## bare (110) face of tungsten, reaction C6H13S* → C6H13* + S* at a full inhibitor layer of hexanethiol (bound by HexSH → C6H13S* + ½ H2; 6.1 per nm²), 1.48 nm² surface unit cell
transition-state theory on optB88-vdW//r²SCAN+rVV10 results
remark: r2SCAN+rVV10 missed its lab check on layers' densities and losses; the loss may only thin the layer; the product can fall back, so it assumes a further step that takes 1 s; the products may lie far above their lowest places; the reference surface relaxed to a lower form; with estimated vibrations
log10 of the site-normalised net rate (s⁻¹) at 150 °C, parallel reactions not considered: 1.4
log10 of the site-normalised net rate (s⁻¹) at 250 °C, parallel reactions not considered: 1.0
log10 of the site-normalised net rate (s⁻¹) at 350 °C, parallel reactions not considered: 0.8
log10 of the site-normalised net rate (s⁻¹) at 450 °C, parallel reactions not considered: 0.6

## clean TiN(100), reaction [C6H5N]H* + Si2Cl6 → [C6H5N]Si(SiCl3)Cl2* + HCl at a full inhibitor layer of aniline (bound by aniline → C6H6N* + ½ H2; 4.5 per nm²), less one molecule per cell,, 1.78 nm² surface unit cell
optB88-vdW//r²SCAN+rVV10 results
remark: not checked against measurements; from a constrained structure, not a true saddle
TS energy relative to separated reactants: 0.78 eV
transition-state energy relative to the adsorbed state: 1.51 eV

## amorphous HfO₂ with a surface F density of 6.7 nm⁻², reaction [C4H9S]* + Ru(tmm)(CO)3 → [C4H9S]Ru(tmm)(CO)2* + CO (Ru(tmm)(CO)3 = tricarbonyl(trimethylenemethane)ruthenium) at a full inhibitor layer of butanethiol (bound by BuSH + F* → C4H9S* + HF; 4.2 per nm²), 1.19 nm² surface unit cell
r²SCAN+rVV10 results
remark: an unconfirmed saddle; one patch of a glass that a learned potential made; the slab has a lower form
net Bader charge of the reacting S atom at the TS: -0.57 e
net Bader charge of the reacting Ru atom at the TS: 0.84 e
net Bader charge of the reacting C atom at the TS: 1.15 e

## a-SiO₂ with a surface OH coverage of 4.1 per nm², tricarbonyl(trimethylenemethane)ruthenium adsorbed on a full inhibitor layer of (dimethylamino)dimethyl(3,3,3-trifluoropropyl)silane (bound by SiMe2(C2H4CF3)(NMe2) + H* → SiC5H10F3* + C2H7N; 2.1 per nm²), less one molecule per cell,, in-plane cell area 1.45 nm², pressure of the gas 10 Pa
transition-state theory on r²SCAN+rVV10 results
remark: not checked against measurements; one patch of a glass that a learned potential made; the slab has a lower form; with estimated vibrations
base-10 logarithm of the equilibrium fractional coverage of the intact adsorbate at 250 °C, without reactions: -8.1

## bare (0001) face of ruthenium, reaction [C5H14NSi]* + HfCp2Me2 → Me* + [C5H14NSi]Hf(C5H5)2Me* (HfCp2Me2 = bis(cyclopentadienyl)dimethylhafnium) at a full inhibitor layer of (dimethylamino)trimethylsilane (bound by SiMe3(NMe2) → SiC5H14N* + ½ H2; 1.9 per nm²), less one molecule per cell,, 1.57 nm² surface unit cell
r²SCAN+rVV10 results
remark: not checked against measurements; from a constrained structure, not a true saddle
TS energy relative to separated reactants: 1.07 eV
transition-state energy relative to the adsorbed state: 2.70 eV

## bare Cu(111), reaction Hf(MeCp)2Me2 → C14H19Hf* + H* (by C-H scission; Hf(MeCp)2Me2 = dimethylbis(methylcyclopentadienyl)hafnium), 1.48 nm² cell
rev-vdW-DF2//r²SCAN+rVV10 results
remark: not checked against measurements
ΔE_rxn (separated reactants → adsorbed products): -0.26 eV